Computed values

Formula  Symmetry  Case  Method  Remark  Result
AlCu  Pm-3m, No. 221  -  GGA-PBE  -  near-Fermi-level density of states (DOS, window half-width ≈ 0.2 eV) 0.347 states/eV per atom; average band velocity magnitude at EF 9.032 10⁵ m/s; structural energy difference relative to the P-1 form 66.90 meV/atom
VTaSi2  Pmmm  -  GGA-PBE  -  near-Fermi-level density of states (DOS, window half-width ≈ 0.2 eV) 0.598 states/eV per atom; average band velocity magnitude at EF 5.354 10⁵ m/s; G_VRH 83.29 GPa; E_VRH 215.8 GPa; VRH Poisson's ratio 0.296; isotropic aggregate VP 5.885 km/s
CHf3N3Ti  P4mm, No. 99  -  GGA-PBE  -  near-Fermi-level density of states (DOS, window half-width ≈ 0.2 eV) 0.326 states/eV per atom
B2 RhY  Pm-3m, No. 221  at 4 GPa  PW91  doubtful  near-Fermi-level density of states (DOS, window half-width ≈ 0.2 eV) 0.532 states/eV per atom; average band velocity magnitude at EF 4.853 10⁵ m/s